Simulation summary

| Compound | Space group | Method | Relative energy E_rel (reference: I4̄ ordering) [meV per atom] |
|---|---|---|---|
| AgIn₂LiTe₄ | Fmm2 | PET-OMat-S+D3(BJ) (machine-learned potential) | 4.744 |